Calculated properties

DFT (PBE) gives ordered Mg0.75Zn0.25Te (space group R-3m, No. 166) (remark: doubtful) a DOS within ~0.2 eV of EF of 0.144 states/eV per atom.